orthorhombic Pb3S2Se (space group Imm2), (100) face, 6.5-Å-thick slab
functional: GGA-PBE
mean distance to the nearest neighbour: 2.964 Å
distance between the film's outermost nuclei: 4.287 Å
shortest distance between two atoms: 2.922 Å

rhombohedral InAlN2 (space group R-3m), (11-20) face, 9.2-Å-thick slab
functional: r2SCAN+D4
electron affinity: 4.5 eV